When O vacancy in SnGeO4 (Cmmm) (site 4i at 0 0.32 0, in the growth that favours it most) is calculated with r2SCAN with HSE06 band edges, the formation energy with Fermi level in mid gap is -0.53 eV.
We ran r²SCAN on the (001) surface plane of La-Ni-Pd compound La₃NiPd (C2/m, no. 12) (outermost layer Pd, subsurface La) and found that its surface energy is 0.8 J/m2.
When the (110) surface of Bi3O5 (C2/m) (ending in O over Bi) is calculated with r²SCAN, the outer atoms move out from slab middle (O) is -0.14 Å.
We ran r2SCAN with HSE06 band edges on O on S's site in RuSbS (P21/c) (remark: further charges may be stable) and found that its zero phonon line (hole capture at charge -1) is 1.23 eV, its relaxation energy (hole capture at charge -1) is 0.27 eV, its mean phonon energy (hole capture at charge -1) is 27 meV, its lower bound on the Huang Rhys factor (hole capture at charge -1) is 9.8, its classical barrier to nonradiative capture (hole capture at charge -1) is 0.87 eV and its emission peak if radiative (hole capture at charge -1) is 0.96 eV.
We ran r²SCAN on a (110)-oriented α-Gd₂NCl₃ surface (outermost layer a half-occupied layer of Cl, subsurface Cl, pattern: 1 of 2 that end so) and found that its surface energy is 0.3 J/m2.
We ran r²SCAN on a neutral O vacancy in Sr4Hf3ZrO12 (P-1) (site 2i at 0.43 0.48 0.75, O-rich) and found that its formation energy is 7.1 eV.
We ran r²SCAN on a F_O-Va_Al pair in alpha-aluminium oxide (remark: v_Al can rearrange into a lower defect) and found that its binding energy (positive if they attract) (F_O(+1) + v_Al(-1) → F_O–v_Al(0)) is 1.53 eV, its binding energy (positive if they attract) (F_O(+1) + v_Al(-2) → F_O–v_Al(-1)) is 1.70 eV and its binding energy (positive if they attract) (F_O(+1) + v_Al(-3) → F_O–v_Al(-2)) is 1.84 eV.
We ran r2SCAN with HSE06 band edges on Ga on Ge's site in Ge(SeO3)2 (Pa-3) and found that its emission width at 300 K (electron capture at charge 0) is 0.65 eV.